Simulation summary

| Crystal | Space group | System | Functional | Remark | Result |
|---|---|---|---|---|---|
| amorphous In-Zn oxide (In:Zn = 2:1) | - | O atom (bonded to 3 In and 1 Zn; 3.10 Å from the defect) at an O vacancy holding one H (charge +1; as H on metal; the missing O was bonded to 3 In; nearest metals In at 2.1 Å, In at 2.2 Å, In at 2.5 Å, Zn at 3.1 Å and Zn at 3.1 Å) | LAK on r2SCAN geometries | such values missed their lab check; a learned potential made the glass | quadrupole coupling C_Q of ¹⁷O 4.58 MHz |
| wurtzite gallium(III) nitride | P6_3mc | magnesium replacing gallium paired with iron replacing gallium, charge 0, Cs symmetry, local vibrational mode: the 3rd highest of 3, in a phonon gap | PBEsol at r2SCAN's lattice | its lab check passed, but had no case like this | harmonic wavenumber 351 cm-1 |